Simulation summary

Hf-substituted wurtzite Al0.67Sc0.33N (cation-site fraction 12.5%) with compensating cation vacancies (cation-site fraction 4.17%), stress-free, Al24Sc16Hf6N48 SQS supercell, one configuration / r2SCAN+rVV10 / c-axis longitudinal acoustic velocity with piezoelectric stiffening 7.25 km s⁻¹